Computed values

compound & space group & functional & result \\
\hline
AgMgInSe₃ & Cm, No. 8 & GGA-PBEsol & isotropic shear modulus μ (Hill approximation) 13.57 GPa; polycrystalline Young's modulus (Hill) 37.35 GPa; Poisson's ratio νH in the Hill approximation 0.377; speed of sound (longitudinal, polycrystalline) 3.715 km/s; polycrystalline shear wave velocity 1.652 km/s \\
Ga5NP4 & Imm2 & PET-MAD-S 1.6 (machine-learned potential) & isotropic shear modulus μ (Hill approximation) 58.30 GPa; polycrystalline Young's modulus (Hill) 144.3 GPa; Poisson's ratio νH in the Hill approximation 0.238; empirical-model Hv 8.803 GPa; speed of sound (longitudinal, polycrystalline) 6.172 km/s; polycrystalline shear wave velocity 3.621 km/s \\